We ran r2SCAN on Rb3Cu2HgF9 (space group P-3m1, #164) and found that its formation energy is -2.29 eV/atom.

We ran r2SCAN+U on CuFe2V3O12 (space group P-1) and found that its log moment slope with log volume is 0.05 and its hydrostatic bulk modulus is 69.8 GPa.

When Ba2WO3F4 (space group Cc, #9) is calculated with HSE06, the calculated least direct gap is 5.32 eV, the calculated band gap with spin-orbit coupling is 5.22 eV and the calculated least direct gap with spin-orbit coupling is 5.22 eV.

We ran r2SCAN+rVV10 shifted to the HSE06 gap on KCu2Br2Cl (space group Cmcm, #63) and found that its refractive index at long wavelengths is 1.85, its electronic permittivity is 3.42, its refractive index at 589 nm is 1.89, its birefringence at long wavelengths is 0.022, its birefringence at 589 nm is 0.022 and its Abbe number is 28.

When Ca2InBi6 (space group C2/m, #12) is calculated with r2SCAN+rVV10, the mean Bader charge (Ca) is 1.35 e, the mean Bader charge (In) is -0.10 e and the mean Bader charge (Bi) is -0.43 e.

We ran r2SCAN on FeNi2InC (space group P4/mmm, #123) and found that its largest spin moment within a sphere is 2.09 μB.

When CsRu2As2 (space group I4/mmm) is calculated with r2SCAN, the reflectance (450 nm) is 40 %, the reflectance (550 nm) is 41 %, the reflectance (633 nm) is 38 % and the reflectance (650 nm) is 37 %.

We ran r2SCAN on Dy3Pt2Ga9 (space group Immm, #71) (remark: metallic, and in good metals electrons carry most of the heat) and found that its bulk over shear modulus is 1.67, its longitudinal sound speed is 4.29 km/s, its transverse sound speed is 2.48 km/s, its mean sound speed is 2.75 km/s, its Debye temperature is 312 K and its minimum lattice thermal conductivity is 0.75 W/(m K).

When Sc6Ru7Ga16 (space group Fm-3m, #225) is calculated with r2SCAN, the electrons per atom (filled shells, Sc 3d) is 1.9, the band centre from the Fermi level (filled shells, Sc 3d) is -2.01 eV, the electrons per atom (filled shells, Ru 4d) is 7.5, the band centre from the Fermi level (filled shells, Ru 4d) is -2.26 eV, the electrons per atom (filled shells, Ga 4s) is 1.0 and the band centre from the Fermi level (filled shells, Ga 4s) is -7.06 eV.

When MgZn3Al (space group P21/m, #11) is calculated with r2SCAN, the interband ε2 (0.5 eV) is 90, the interband ε2 (0.75 eV) is 78, the interband ε2 (1 eV) is 69, the interband ε2 (1.25 eV) is 59, the interband ε2 (1.5 eV) is 53 and the interband ε2 (2 eV) is 40.

When Sc4Pt2Au (space group R-3m, #166) is calculated with r2SCAN (remark: metallic, and in good metals electrons carry most of the heat), the bulk over shear modulus is 4.13, the longitudinal sound speed is 4.05 km/s, the transverse sound speed is 1.73 km/s, the mean sound speed is 1.96 km/s, the Debye temperature is 215 K and the minimum lattice thermal conductivity is 0.57 W/(m K).

We ran r2SCAN on Sc5Ir4Ag (space group P4/mmm, #123) and found that its states at the Fermi level per eV per atom of its element (Sc 3d) is 0.22, its states at the Fermi level per eV per atom of its element (Ir 5d) is 0.14 and its states at the Fermi level per eV per atom of its element (Ag 4d) is 0.041.

When Np-237 Mossbauer data on Na3NpCl6 (space group R-3, #148) is calculated with r2SCAN, the isomer shift against NpAl2 (Np) is 30 mm/s.

When Fe5NiPt4 (space group Pmmm, #47) is calculated with r2SCAN, the shear modulus is 81.7 GPa, the Young's modulus is 217 GPa, the Poisson ratio is 0.33, the density is 13.8 g/cm³, the hydrostatic bulk modulus is 211 GPa and the universal anisotropy index is 0.82.

When NiBe (space group Pm-3m) is calculated with r2SCAN, the mean Bader basin volume (Ni) is 15.4 Å³ and the mean Bader basin volume (Be) is 2.0 Å³.

When In2Se (space group I41/amd) is calculated with r2SCAN+rVV10, the states at the Fermi level is 0.22 per eV per atom.

When Na3Ce3InS8 (space group R-3m, #166) is calculated with r2SCAN+rVV10, the nearest neighbours (In–S) is 2.68 Å, the nearest neighbours (Ce–S) is 2.80 Å and the nearest neighbours (Na–S) is 2.90 Å.

When the 99Ru Mössbauer spectrum of RuCuGa2 (space group Cmme) is calculated with r2SCAN, the isomer shift against Ru metal (Ru) is -0.61 mm/s, the quadrupole coupling (Ru) is -0.60 mm/s, the field gradient Vzz (Ru) is -7.70 ×10²¹ V/m² and the field gradient's asymmetry (Ru) is 0.18.

We ran r2SCAN+rVV10 on BaSrBe2Cl8 (space group R-3, #148) and found that its calculated least direct gap is 6.18 eV.

We ran r2SCAN on Rb3TlIn2O6 (space group C2/m) and found that its field gradient Vzz (Tl) is 15.1 ×10²¹ V/m², its field gradient's asymmetry (Tl) is 0.04, its field gradient Vzz (In) is 5.98 ×10²¹ V/m², its field gradient's asymmetry (In) is 0.01, its quadrupole coupling size (In) is 112 MHz and its highest NQR line (In) is 18.6 MHz.

When Fe8Co2Ni (space group C2/m) is calculated with r2SCAN, the log moment slope with log volume is 0.44 and the hydrostatic bulk modulus is 188 GPa.

We ran r2SCAN on Ba2BiInO6 (space group Fm-3m) and found that its mean Bader basin volume (Ba) is 22.9 Å³, its mean Bader basin volume (Bi) is 11.8 Å³, its mean Bader basin volume (In) is 10.9 Å³ and its mean Bader basin volume (O) is 13.8 Å³.

When LiAgOsBr6 (space group P-31c, #163) is calculated with r2SCAN+rVV10, the formation energy is -0.58 eV/atom.

We ran r2SCAN on Hf8C5 (space group R-3m, #166) and found that its states at Fermi level with spin-orbit coupling is 0.31 per eV per atom and its cohesive energy with spin-orbit coupling is 7.50 eV/atom.